Formula & Symmetry & System & Theory & Remark & Result \\
\hline
ordered In$_{0.375}$Ga$_{0.625}$N & #6 & neutral V$_{\mathrm{In}}$ defect (site 2 of 3), cell size N$_{atoms}$ = 32 & r2SCAN+D3(BJ)-ATM & - & M$_{tot}$ per cell 3 μ_B; largest local magnetic moment (spin contribution) 0.675 μ_B \\
alpha-B & R-3m & S substituting for B (7-fold site), 8.33% S & r2SCAN+SOC & - & M$_{tot}$ per cell 0.999 μ_B; largest local magnetic moment (spin contribution) 0.388 μ_B; maximum absolute site-resolved orbital moment m$_{orb}$ 0.000 μ_B \\
sodium aurate & #63 & neutral V$_{\mathrm{Au}}$ defect, cell size N$_{atoms}$ = 48 & r²SCAN & - & M$_{tot}$ per cell 3 μ_B; largest local magnetic moment (spin contribution) 0.420 μ_B \\
PdS$_2$SeSi & #12 & As$_{\mathrm{Se}}$ defect, on 1 of 6 sublattice sites & vdW-DF-C09 & - & M$_{tot}$ per cell 0.998 μ_B; largest local magnetic moment (spin contribution) 0.201 μ_B \\
Mg$_6$SSe$_5$ & #12 & Sb$_{\mathrm{S}}$ defect, on 1 of 4 sublattice sites & r²SCAN & - & M$_{tot}$ per cell 1 μ_B; largest local magnetic moment (spin contribution) 0.346 μ_B \\
GeO$_6$Ti$_2$ & #15 & Al$_{\mathrm{Ge}}$ defect, on 1 of 4 sublattice sites & PBEsol & - & M$_{tot}$ per cell 1 μ_B; largest local magnetic moment (spin contribution) 0.160 μ_B \\
magnesium cyanamide & #166 & Y$_{\mathrm{Mg}}$ defect, on 1 of 16 sublattice sites & r²SCAN & doubtful & M$_{tot}$ per cell 0.480 μ_B; largest local magnetic moment (spin contribution) 0.101 μ_B \\
IrMgNi$_2$O$_6$ & #146 & Sn$_{\mathrm{Ni}}$ defect (site 1 of 2), on 1 of 8 sublattice sites & r2SCAN+rVV10 & doubtful & M$_{tot}$ per cell 4 μ_B; largest local magnetic moment (spin contribution) 1.411 μ_B \\
CrMo$_2$W & #216 & Sb$_{\mathrm{Cr}}$ defect, on 1 of 8 sublattice sites & r²SCAN & doubtful & M$_{tot}$ per cell 0.989 μ_B; largest local magnetic moment (spin contribution) 0.695 μ_B \\
BiO$_3$Y & #161 & Si$_{\mathrm{Bi}}$ defect, on 1 of 6 sublattice sites & r²SCAN & - & M$_{tot}$ per cell 1 μ_B; largest local magnetic moment (spin contribution) 0.297 μ_B \\
FeIr$_3$ & #221 & Pb$_{\mathrm{Fe}}$ defect, on 1 of 8 sublattice sites & vdW-DF & doubtful: the result may owe much to the strain of another method's geometry & M$_{tot}$ per cell 20.51 μ_B; largest local magnetic moment (spin contribution) 2.632 μ_B \\
BrH$_2$I$_3$Y$_2$ & #156 & neutral V$_{\mathrm{Y}}$ defect (site 1 of 2), cell size N$_{atoms}$ = 32 & rev-vdW-DF2 & doubtful: the moment doesn't fit the electron count, so bands are partly filled on this k-mesh & M$_{tot}$ per cell 2.373 μ_B; largest local magnetic moment (spin contribution) 0.175 μ_B \\
InSiTe3 & P-31m & Tl substituting for Si, 25% Tl & TASK & doubtful: the moment doesn't fit the electron count, so bands are partly filled on this k-mesh & M$_{tot}$ per cell 0.556 μ_B; largest local magnetic moment (spin contribution) 0.051 μ_B \\
fergusonite-type yttrium orthovanadate & - & Nb$_{\mathrm{Y}}$ defect, on 1 of 4 sublattice sites & LAK & - & M$_{tot}$ per cell 2 μ_B; largest local magnetic moment (spin contribution) 0.905 μ_B \\
tellurium tetraiodide & #2 & neutral V$_{\mathrm{I}}$ defect (site 3 of 4), cell size N$_{atoms}$ = 30 & HSE06+D3(BJ) & - & M$_{tot}$ per cell 1 μ_B; largest local magnetic moment (spin contribution) 0.354 μ_B \\
Cs$_3$H$_5$Mn & #140 & neutral Li$_{\mathrm{i}}$ defect, cell size N$_{atoms}$ = 36 & r2SCAN+rVV10 & - & M$_{tot}$ per cell 19 μ_B; largest local magnetic moment (spin contribution) 3.638 μ_B \\
Al4CN2O & I-42m & neutral N-on-C antisite, 40-atom cell & PBEsol & doubtful & M$_{tot}$ per cell 0.194 μ_B; largest local magnetic moment (spin contribution) 0.001 μ_B \\
zinc metagermanate & #62 & P$_{\mathrm{O}}$ defect (4-fold site), on 1 of 24 sublattice sites & r²SCAN & - & M$_{tot}$ per cell 1 μ_B; largest local magnetic moment (spin contribution) 0.345 μ_B \\
4H-gallium selenide & - & Al$_{\mathrm{Se}}$ defect (site 3 of 4), on 1 of 24 sublattice sites & r2SCAN+D3(BJ)-ATM & doubtful: the moment doesn't fit the electron count, so bands are partly filled on this k-mesh & M$_{tot}$ per cell 0.750 μ_B; largest local magnetic moment (spin contribution) 0.111 μ_B \\
Ge$_9$Si$_5$ & #8 & neutral V$_{\mathrm{Ge}}$ defect (site 1 of 9), cell size N$_{atoms}$ = 42 & PBEsol & doubtful: the moment doesn't fit the electron count, so bands are partly filled on this k-mesh & M$_{tot}$ per cell 0.512 μ_B; largest local magnetic moment (spin contribution) 0.067 μ_B \\
stannite-type Cu$_2$SiTe$_4$Zn & - & Re$_{\mathrm{Cu}}$ defect, on 1 of 10 sublattice sites & r2SCAN+rVV10 & doubtful: the moment doesn't fit the electron count, so bands are partly filled on this k-mesh & M$_{tot}$ per cell 1.5 μ_B; largest local magnetic moment (spin contribution) 0.777 μ_B \\
AlB$_2$N$_3$ & #186 & Zn$_{\mathrm{Al}}$ defect, Zn doping level: 12.5% & MS0 & doubtful & M$_{tot}$ per cell 1 μ_B; largest local magnetic moment (spin contribution) 0.225 μ_B \\
BaCrF$_8$Sr$_2$ & #2 & neutral V$_{\mathrm{Sr}}$ defect, cell size N$_{atoms}$ = 36 & r²SCAN & - & M$_{tot}$ per cell 10 μ_B; largest local magnetic moment (spin contribution) 3.242 μ_B \\
GaInSe$_3$ & #12 & Hg$_{\mathrm{Ga}}$ defect, on 1 of 6 sublattice sites & optB86b-vdW & doubtful: the moment doesn't fit the electron count, so bands are partly filled on this k-mesh & M$_{tot}$ per cell 0.550 μ_B; largest local magnetic moment (spin contribution) 0.098 μ_B \\
Cs2GeAs2 & Ibam & Se substituting for As, 1 in 12 & r2SCAN+rVV10 & - & M$_{tot}$ per cell 1 μ_B; largest local magnetic moment (spin contribution) 0.180 μ_B \\
Ba$_2$LaO$_6$Ru & #2 & Br$_{\mathrm{O}}$ defect (site 3 of 3), on 1 of 18 sublattice sites & PBEsol & not the ground state & M$_{tot}$ per cell 8 μ_B; largest local magnetic moment (spin contribution) 1.515 μ_B \\
Li$_8$N$_2$Te & #109 & Bi$_{\mathrm{Te}}$ defect, on 1 of 4 sublattice sites & PBEsol & doubtful & M$_{tot}$ per cell 0.365 μ_B; largest local magnetic moment (spin contribution) 0.043 μ_B \\
Ag$_2$KO$_4$V & #121 & neutral v$_{\mathrm{V}}$ defect, cell size N$_{atoms}$ = 32 & AM05 & doubtful: the moment doesn't fit the electron count, so bands are partly filled on this k-mesh & M$_{tot}$ per cell 3.884 μ_B; largest local magnetic moment (spin contribution) 0.523 μ_B \\
YScN2 & Pmmm & neutral Y vacancy (site 1 of 2), 24-atom cell & PBEsol & doubtful: the moment doesn't fit the electron count, so bands are partly filled on this k-mesh & M$_{tot}$ per cell 0.514 μ_B; largest local magnetic moment (spin contribution) 0.105 μ_B \\
MgO$_3$V & #63 & Ir$_{\mathrm{V}}$ defect, on 1 of 6 sublattice sites & r²SCAN & - & M$_{tot}$ per cell 4 μ_B; largest local magnetic moment (spin contribution) 0.784 μ_B \\
rubidium nickel tribromide & #194 & neutral F$_{\mathrm{i}}$ defect, cell size N$_{atoms}$ = 30 & SCAN+rVV10 & not the ground state & M$_{tot}$ per cell 11 μ_B; largest local magnetic moment (spin contribution) 1.542 μ_B \\
shandite Co$_3$Se$_2$Sn$_2$ & - & neutral Co$_{\mathrm{Se}}$ defect, cell size N$_{atoms}$ = 28 & PBEsol & doubtful & M$_{tot}$ per cell 2.867 μ_B \\